Formula & Symmetry & Case & Functional & Remark & Result \\
\hline
AlAs & F-43m & recoiling As atom, bonded to 4 Al, 144-atom cell at 0 K, kicked along [1 0.08 0.09], 55° from pointing at a bonded neighbour, on a line that passes 1.5 Å from the Al atom 4.5 Å ahead, one trajectory after a recoil of 14.3 eV & HSE06 on r²SCAN geometries & not checked against measurements & stored defect energy after relaxation 7.72 eV \\
HfO$_{2}$ & - & primary O recoil, baddeleyite, monoclinic angle β = 99°, a < b < c, 4 Hf nearest neighbours, 192-atom box at 0 K, PKA ~3° off the line of a bond, moving away from that neighbour, 43° off the direction to a bonded neighbour, 129° from c, path passing 0.9 Å from the O atom 3.7 Å in front, single trajectory with a 35.7 eV PKA & RPBE on r²SCAN geometries & not checked against measurements & stored defect energy after relaxation 5.24 eV \\
cubic AlSb & F$\bar{4}$3m & primary Sb recoil, 144-atom simulation box at 0 K, 4 bonded Al neighbours, knock-on along [-0.2 -1 -0.57] at 29° to the direction towards one of them, Al atom 2.3 Å forward along the recoil axis and 1.3 Å off it & r²SCAN molecular dynamics & not checked against measurements & total formation energy of the relaxed defects left by a recoil of 17.2 eV 4.64 eV \\
Si2N2O & - & recoiling N atom, sinoite structure, axes c < b < a, bonded to 3 Si, 200-atom cell at 0 K, kicked along [-0.82 0.89 1], 38° from pointing at a bonded neighbour, on a line that passes 1.0 Å from the O atom 2.5 Å ahead, one trajectory after a recoil of 20.6 eV & HSE06 on r²SCAN geometries & not checked against measurements & stored defect energy after relaxation 10.60 eV \\
Sb$_{2}$Te$_{3}$ & - & primary Te recoil, tetradymite, 3 Sb neighbours, 140 atoms, 0 K, r2SCAN+rVV10 lattice, kick ~3° from a bond line, directed toward the bonded atom, 3° off the nearest bond, θ = 53° from c, impact parameter 0.2 Å at the Sb atom 3.0 Å downstream, one simulation after a 35.7 eV kick & HSE06 on r²SCAN geometries & not checked against measurements; may depend on the cell's size, as an interstitial ended nearer an image of its vacancy; a replacement chain ran right across the periodic cell, so a large crystal's damage may differ & stored defect energy after relaxation 3.81 eV \\